Computed values

orthorhombic OsPTa (Pnma, orthorhombic) / BLYP (remark: doubtful: it includes the strain energy of another functional's geometry) / energy of formation -0.3 eV per atom
orthorhombic Nb2Se8TiW (Pmm2, orthorhombic) / BEEF-vdW / density of states within about 0.4 eV of the Fermi level 0.496 states/eV per atom / spin polarisation near the Fermi level 15.20 % / largest spin moment on one atom 0.436 μB
triclinic C4Cl4S3 (P-1, triclinic) / HSE06+D3 / computed band gap 3.2 eV
BiCuO2 (R-3m) / HSE06 hybrid DFT / lowest optical phonon at the zone centre (negative if imaginary) -48.97 cm⁻¹
orthorhombic ordered In0.75Ga0.25As0.5Sb0.5 (Pmm2, orthorhombic), ε_[010] = +0.5%, uniaxial / r2SCAN meta-GGA / longest distance from As to its first shell of neighbours 2.675 Å / mean transverse strain -0.136 %
tetragonal ordered CoGa0.8Al0.2 (P4/mmm, tetragonal), ε_[110] = +1.5%, uniaxial / r2SCAN+rVV10 / volume 11 Å³ per atom
monoclinic C3H6CrN2O6 (P2_1/m, monoclinic), external pressure of 1 GPa / DFT-LDA / volume 9 Å³ per atom
tetragonal Au5Cu3 (I4mm, tetragonal), external pressure of 2 GPa / r2SCAN+SOC / density of states within about 0.2 eV of the Fermi level 0.270 states/eV per atom
CaIrO3-type Fe2O3, biaxial ε_∥ = +2.4%, (010) plane / rigid-ion Morse (force field) / energy relative to the unstrained cell 13.87 meV/atom / mean in-plane stress, positive in tension 9.963 GPa
LaScCu2O4 (P-3m1) / GAM / shear modulus (Hill average) 29.28 GPa / Young's modulus (Hill average) 80.15 GPa / elastic constant C11 137.3 GPa / elastic constant C12 68.05 GPa / elastic constant C13 72.25 GPa
rhombohedral As2S2Se (R3m, rhombohedral), biaxial ε_∥ = -1%, (0001) plane / HLE17 (remark: doubtful) / hole mass (harmonic mean over directions) 1.197 m_e
Pt4CoNiCu8 (P2/m) / PBEsol+DMFT / largest lasting moment of a d shell in the paramagnet 1.513 μB / largest instantaneous moment of a d shell 1.822 μB / mass enhancement of the quasiparticles 4.259